1. rhombohedral BaBr6Pu (R-3): r²SCAN+rVV10 site-projected magnetic moment of Pu 4.02 μB, site-projected magnetic moment of Br -0.04 μB
2. ScPd2Au8 (C2/m): r2SCAN E_f -0.31 eV atom⁻¹